Calculated properties

| Crystal | Space group | Case | Method | Mean distance to the closest neighbouring atom [Å] | Height difference between the highest and lowest nuclei in the film [Å] | Minimum atomic pair distance r_min [Å] |
|---|---|---|---|---|---|---|
| InGaAl2O6(10-10) slab | P-3m1, no. 164 | 8.2 Å film | DFT (PBEsol) | 1.882 | 7.742 | 1.730 |
| Ti2SiGe | Pmn21 | (100) surface, 7.3 Å film | DFT (r2SCAN) | 2.489 | 5.839 | 2.428 |
| Ca2N(11-20) slab | R-3m, no. 166 | 7.2 Å film | DFT (PBE) | 2.241 | 5.423 | 2.193 |
| SnGe(11-20) slab | P6_3/mmc, no. 194 | 4.1 Å film | DFT (PBE) | 2.907 | 3.047 | 2.907 |